ωB97M-V//r²SCAN+rVV10 gives the reaction O-H* + Hf(NMe2)4 → O-Hf(NMe2)3* + HNMe2 (Hf(NMe2)4 = tetrakis(dimethylamido)hafnium) at a full inhibitor layer of imidazole (bound by imidazole + OH* → C3H3N2* + H2O; 3.3 per nm²), less one molecule per cell, on amorphous HfO2 with 6.7×10¹⁴ OH/cm² (lateral cell area: 1.19 nm²) (remark: not checked against measurements; from a constrained structure, not a true saddle; one patch of a glass that a learned potential made) a transition-state energy (relative to the separated reactants) of -1.33 eV, an activation barrier (from the adsorbed state) of 0.09 eV and a shift of the transition-state energy by the inhibitor (inhibited less uninhibited surface, each at its best site) of 0.80 eV.
optB88-vdW//r²SCAN+rVV10 predicts that the reaction [C3H2N2]H* + MoCl5 → [C3H2N2]MoCl4* + HCl at a full inhibitor layer of imidazole (bound by imidazole → C3H3N2* + ½ H2; 6.1 per nm²) on bare W(110) slab (lateral cell area: 1.48 nm²) (remark: not checked against measurements; from a constrained structure, not a true saddle) has a transition-state energy (relative to the separated reactants) of -0.64 eV.
rev-vdW-DF2//r²SCAN+rVV10 predicts that the reaction [C5H7O2]* + Mo(C6H6)2 → [C5H7O2]Mo(C6H6)* + C6H6 at a full inhibitor layer of acetylacetone (enol) (bound by Hacac → C5H7O2* + ½ H2; 3.4 per nm²), less one molecule per cell, on bare TiN(100) (1.78 nm² cell) (remark: not checked against measurements; a structure isn't fully relaxed; the top may be a constrained point on the way into the layer) has a transition-state energy (relative to the separated reactants) of 0.97 eV.
r²SCAN+rVV10 gives the reaction Hf(MeCp)2Me(OMe) → C14H19HfO* + H* (by C-H scission; Hf(MeCp)2Me(OMe) = methoxo(methyl)bis(methylcyclopentadienyl)hafnium) on Ru(0001), with a full layer of H in fcc hollows (1.01 nm² cell) (remark: this method missed its lab check on barriers) a transition-state energy (relative to the separated reactants) of 0.70 eV.
HSE06-D3(BJ)//r²SCAN+rVV10 predicts that the reaction O-[C3H9Si]* + Co(iPr-amd)2 → O-Co(iPr-amd)* + [C3H9Si]iPr-amd (Co(iPr-amd)2 = bis(N,N'-diisopropylacetamidinato)cobalt) at a full inhibitor layer of (dimethylamino)trimethylsilane (bound by SiMe3(NMe2) + H* → SiC3H9* + C2H7N; 2.8 per nm²), less one molecule per cell, on amorphous SiO2 with 4.1×10¹⁴ OH/cm² (lateral cell area: 1.45 nm²) (remark: not checked against measurements; a higher saddle may lie on the way; an unconfirmed saddle; one patch of a glass that a learned potential made; the slab has a lower form) has a transition-state energy (relative to the separated reactants) of 2.73 eV and an activation barrier (from the adsorbed state) of 3.58 eV.
rev-vdW-DF2//r²SCAN+rVV10 gives the reaction Ru(chd)(CO)3 → Ru(CO)3* + chd* (Ru(chd)(CO)3 = tricarbonyl(1,3-cyclohexadiene)ruthenium) at a full inhibitor layer of pyridine (bound by pyridine → C5H4N* + ½ H2; 4.7 per nm²), less one molecule per cell, on bare Cu(111) slab (lateral cell area: 1.48 nm²) (remark: not checked against measurements; from a constrained structure, not a true saddle; the inhibitors move aside, over an unknown barrier) a transition-state energy (relative to the separated reactants) of 2.37 eV, an activation barrier (from the adsorbed state) of 2.94 eV and a shift of the transition-state energy by the inhibitor (inhibited less uninhibited surface, each at its best site) of 2.89 eV.